a model fitted to full electron-phonon transport (PBEsol, on bands fitted to HSE06's) predicts that beta-NaFeO2-type magnesium tin nitride has an optimal orientation-averaged n-type S²σ from a model fitted to full e-ph matrix elements of 11 μW/(cm K²). PBEsol gives In2S (P-3m1) a magnetic moment per atom of 0.0 Bohr magnetons per atom. HSE06 gives Zn2Hg2BaS5 (P2221, no. 17) a calculated smallest direct gap of 2.02 eV. r²SCAN predicts that Al2Zr5SiN (C2/m, no. 12) has a ρ of 5.68 g/cm³, an energy above the convex hull of competing phases of 49 meV per atom, a cohesive energy Ec of 5.93 eV/atom and a DOS(EF) of 0.52 per eV per atom. an independent-particle absorption spectrum (r²SCAN, shifted to HSE06's gap) gives Hg5S4O14 (C2, no. 5) (gap: HSE06, wavelength: 589, thickness: 500) a calculated absorption onset offset E_onset − Eg of 0.09 eV, an optical constant n at 589 nm of 2.06 and a Δn at 589 nm of 0.666. r²SCAN gives the (110) surface of CaRuIr (Imma) a workfunction of 3.7 eV. r²SCAN predicts that Ga2In4Sr3As6 (P2/m, no. 10) has an E_form of -0.8 eV/atom. r²SCAN+rVV10 gives Sc2S3 (R-3c) a shear modulus G of 39 GPa and a Young's modulus (Y) of 102 GPa. r²SCAN+rVV10 predicts that K2Ba6Cd7Sn9Ge30 (R3) has a shear modulus G of 27 GPa and a Young's modulus (Y) of 69 GPa. r²SCAN gives Ti3MnNi12H4 (P4/mmm) a bulk modulus B of 203 GPa. r²SCAN predicts that the (001) surface of Fe3Cu3Zn2 (P4/mmm) has an E_surf of 1.6 J m⁻². r²SCAN predicts that the (10-11) surface of Sn4Zn2Li3 (P63/mmc, no. 194) (remark: perhaps lowered by a distortion) has an E_surf of 0.4 J m⁻². phonons alone in r²SCAN, at 300 K predicts that Mg2Ti3AlB12 (P6/mmm) (spin-orbit: if heavy) has a phonon contribution to the electrical resistivity at room temperature of 8.59 uOhm cm and an electron λ_mfp (300 K, r2SCAN, any SOC correction applied) of 32.2 nm. r²SCAN+U gives Mn2TiO6 (P42/mnm) a V/N of 10 Å³/atom. r²SCAN predicts that Ti5HfN4 (C2/m, no. 12) has a bulk modulus B of 216 GPa. r²SCAN gives SmRhIn (P-62m) (remark: 4f moments left out) a magnetic moment per atom of 0.0 Bohr magnetons per atom.